Calculated properties

[r2SCAN+U] AlFeTeO6 [No. 163]: formation energy per atom = -1.92 eV atom⁻¹